Calculated properties

low-density a-InGaZnO4 (ρ = 4.75 g/cm³), O atom (bonded to 2 Ga and 1 Zn at 1.84 to 2.07 Å), undefected host, quenched structure no. 8; r²SCAN with semicore states (remark: such values missed their lab check; a learned potential made the glass); ¹⁷O QCC (C_Q) 4.90 MHz